compound & space group & theory & formation energy [eV atom⁻¹] \\
\hline
monoclinic Ag1 In3 Mg6 & P21/m & r²SCAN & -0.11 \\